| compound | space group | theory | remark | result |
|---|---|---|---|---|
| MgCdO2 | R-3m | QSGW with the vertex | - | vertex-corrected QSGW band gap 4.08 eV; smallest direct gap in vertex-corrected quasiparticle self-consistent GW 4.63 eV |
| ZnTe(110) covered by Nb(110) | - | r2SCAN+rVV10 | this method failed a lab check: work of separation | ideal work of separation (W$_{sep}$) 1.91 J/m^2 |